Computed values

- SrRu2S5 (Pca21): r²SCAN ΔEf -1.05 eV/atom
- monoclinic CdCr₂S₃ (#9): r²SCAN largest site-resolved magnetic moment 3.36 μ_B, Js 0.70 T, min(E_non-FM) − EFM 36 meV per magnetic atom
- orthorhombic BePN₂ (#41): r²SCAN elastic shear modulus 136 GPa, Young's modulus 326 GPa
- monoclinic NbV₂O₆ (#12): r2SCAN+U ΔEf -2.69 eV/atom
- monoclinic BeInAlSiN₄(230) (#7): r²SCAN (remark: may be polar) surface energy per unit area 1.98 J/m2
- Sr2La4Al5OsO18 (P-3): HSE06 theoretical smallest valence-to-conduction band separation at the same k-point 2.61 eV, density ρ 6.74 g/cm^3, energy above the convex hull of competing phases 6 meV atom⁻¹
- monoclinic Cu₂Hg₂SiSe₅ (#5): r2SCAN+rVV10 density ρ 6.75 g/cm^3, energy above the convex hull of competing phases 17 meV atom⁻¹, E_coh per atom 3.11 eV/atom
- Ti3MnFe2N (F-43m): r²SCAN total magnetic moment per atom 0.68 μB/atom
- TaGaC (P4/nmm): r²SCAN theoretical electronic band gap 0.00 eV
- tetragonal BaCu₆Ga₆ (#127): r²SCAN density ρ 7.45 g/cm^3, E_coh per atom 3.48 eV/atom, total density of states (TDOS) at EF 0.252 per eV per atom
- rhombohedral Sc₃In₂N₅ (#166): r²SCAN total magnetic moment per atom 0.00 μB/atom
- YBi2SbTe6 (R3m): r2SCAN+rVV10 ΔEf -0.57 eV/atom